orthorhombic SrZrO3 (space group No. 62), Nb substitutional on Zr (NbZr), at the chemical potential limit most favorable to the defect / r²SCAN with HSE06 band edges (remark: further charges may be stable) / formation energy with Fermi level at valence band top (charge +1) -4.04 eV / formation energy with Fermi level at valence band top (charge 0) 0.47 eV / formation energy with Fermi level at valence band top (charge -1) 5.26 eV / formation energy with Fermi level at valence band top (charge -2) 10.37 eV
Bi12SiO20 (space group No. 197), Sn substitutional on Bi (SnBi), at the chemical potential limit most favorable to the defect / r²SCAN with HSE06 band edges / formation energy with Fermi level at valence band top (charge +1) -0.41 eV
Bi2S6O21 (space group No. 2), Sn substitutional on Bi (SnBi), 2i site at (0.33, 0.41, 0.72), under the growth conditions most favorable for the defect / r²SCAN with HSE06 band edges / formation energy with Fermi level at valence band top (charge +1) -1.36 eV
ordered Cd0.25Zn0.75Se (space group No. 115), Mn substitutional on Zn (MnZn), Wyckoff position 2f (0.5, 0.5, 0.26), growth conditions most favorable for the defect / r²SCAN+rVV10 with HSE06 band edges / formation energy with Fermi level at valence band top (charge +1) 0.23 eV / formation energy with Fermi level at valence band top (charge 0) 0.11 eV